Within LAK on r2SCAN geometries, an O atom (bonded to 1 In and 2 Ga at 1.84 to 2.21 Å) in amorphous InGaZnO4 (defect-free, quenched sample 8) (remark: such values missed their lab check; a learned potential made the glass) is found to have a quadrupole coupling C_Q of ¹⁷O of 5.82 MHz.